## reaction Al(C2H5)2(Cp)* → Al(C2H5)2* + (Cp)* on Al/Rh-terminated RhAl(110)
optB88-vdW//rev-vdW-DF2 results
remark: the same calculation in rev-vdW-DF2 missed its lab check
energy barrier for the surface reaction from the adsorbed initial state: 0.58 eV
E_TS − E(gas-phase reactant): -1.76 eV